DFT results

cubic aluminium nitride (F-43m), under (111)[1-10] shear, all other stress components relaxed; r2SCAN; energy increase ΔE relative to the unsheared crystal at 1.4% shear strain: 0.6 meV per atom; energy increase ΔE relative to the unsheared crystal at 3.5% shear strain: 3.7 meV per atom; energy increase ΔE relative to the unsheared crystal at 7% shear strain: 14.5 meV per atom; energy increase ΔE relative to the unsheared crystal at 10.5% shear strain: 31.7 meV per atom; energy increase ΔE relative to the unsheared crystal at 14% shear strain: 54.3 meV per atom; energy increase ΔE relative to the unsheared crystal at 17.5% shear strain: 81.2 meV per atom